Simulation summary

We ran DFT-PBEsol on SnRuLi2O6 (100) [Pnn2, #34] (4.9 Å film) and found that its highest spin magnetic moment among all atomic sites is 0.000 Bohr magnetons.

We ran DFT-HSE06 on a (100) film of Cs2MoOF5 (about 10 Å thick ({110} on the underlying cubic axes), with Br for the outermost F) and found that its theoretical bandgap is 2.7 eV.

When the neutral point defect V_{Zr} in ZrHf2ScN4 [P2/m, #10] (32-atom cell) is calculated with DFT-r2SCAN, the average displacement of first-nearest-neighbor atoms away from the defect site is 0.077 Å and the maximum change in position of a host atom is 0.085 Å.

We ran DFT-r2SCAN on TiSe (110) [Pnma, #62] (7.5 Å film) and found that its ionization potential (IP) is 3.9 eV.

We ran HISS on RuMn4Nb5 (110) [P4/mmm, #123] (8.6 Å film) and found that its theoretical bandgap is 0.0 eV.

When B2NP (11-20) [R3m, #160] (7.3 Å film) is calculated with DFT-HSE06, the ionization potential (IP) is 5.6 eV.

When the point defect Mg_{Pt} in Pt (1 in 27) is calculated with DFT-r2SCAN, the substitution energy is -2.7 eV.

We ran r2SCAN+SOC on Zr2Mg3 [R-3m, #166] and found that its electronic DOS in a window of about ±0.2 eV centered on the Fermi energy is 0.628 states/eV per atom.

When In2Sb2S3Te3 [R3m, #160] is calculated with vdW-DF-cx (remark: doubtful: it includes the strain energy of another functional's geometry), the formation energy is -0.3 eV/atom.

We ran rVV10 on the neutral point defect V_{S} (site 3 of 4) in MoW2NbS8 [Imm2, #44] (24-atom cell) and found that its electronic DOS in a window of about ±0.4 eV centered on the Fermi energy is 0.383 states/eV per atom.

We ran SevenNet-l3i5 (machine-learned potential) on Ni4CuCo3 [P2/m, #10] and found that its shear sound speed (polycrystalline) is 3.137 km/s and its elastic Debye temperature θ_D is 471.1 K.

We ran DFT-HSE06 on Fr3KCl4 [Cmmm] and found that its theoretical bandgap is 5.5 eV.

We ran SG4 on Ba3Zn11 [Immm] and found that its formation energy is -0.1 eV/atom.

We ran r2SCAN+SOC on the point defect Pb_{Zr} (site 1 of 3) in Zr5HfN6 [P-6m2, #187] (1 in 20) and found that its electronic DOS in a window of about ±0.4 eV centered on the Fermi energy is 0.260 states/eV per atom.

When Al2RhNb [P4/mmm, #123] is calculated with DFT-PBEsol, the electronic DOS in a window of about ±0.2 eV centered on the Fermi energy is 0.389 states/eV per atom, the average v_F is 4.808 10⁵ m/s, the G_H is 87.79 GPa, the modulus of elasticity (Hill average) is 225.9 GPa, the C11 is 300.9 GPa and the C12 is 107.0 GPa.

We ran LAK on ordered In0.5Ga0.5Sb [C222, #21] and found that its electronic DOS in a window of about ±0.4 eV centered on the Fermi energy is 0.361 states/eV per atom.

When ZnNiPdSr [R3m, #160] is calculated with DFT-PBEsol, the bulk modulus K is 61 GPa.

When the point defect P_{As} (site 2 of 2) in In3N2As [P3m1, #156] (1 in 6) is calculated with r2SCAN+D3(BJ)-ATM, the theoretical HOMO-LUMO gap is 0.000 eV.

When the point defect Cd_{Pd} (next to 4 Hf and 8 Pd) in Pd6HfSc [P4/mmm, #123] (1 in 24) is calculated with DFT-PBEsol (remark: doubtful), the substitution energy is 0.7 eV.

When a (110)-oriented slab of AgAu8 (about 12 Å thick ({100} on the underlying cubic axes), with Cu for the outermost Au) is calculated with DFT-PBEsol, the vacuum work function is 4.4 eV.

When PtCo2 (001) [I4_1/amd, #141] (11.0 Å film) is calculated with PBEsol+DMFT, the largest lasting magnetic moment of any d shell in the paramagnetic regime is 1.580 Bohr magnetons, the instantaneous d-shell moment (maximum over sites) is 1.890 Bohr magnetons and the quasi-particle mass in units of the bare band mass is 3.417.

We ran DFT-PBEsol on a (100)-oriented slab of Co4FeGe (about 15 Å thick (on the ordered crystal's own axes), with Pt for the outermost Co) and found that its electronic DOS in a window of about ±0.2 eV centered on the Fermi energy is 1.007 states/eV per atom, its spin polarization P close to the Fermi level is -47.02 % and its highest spin magnetic moment among all atomic sites is 2.611 Bohr magnetons.

We ran HSE12s on a 2D slab of PtTaS2Se2 [Cm, #8] (1 layer) (remark: doubtful) and found that its vacuum work function is 4.8 eV.

When the point defect Ga_{In} (11-fold site) in In3Ag3Ni4 [P-3m1, #164] (1 in 9) is calculated with DFT-PBEsol, the substitution energy is -0.1 eV.